DFT results

We ran HSEsol on orthorhombic Cd2MgS5Zn2 in Imm2, No. 44 and found that its computed band gap is 2.7 eV.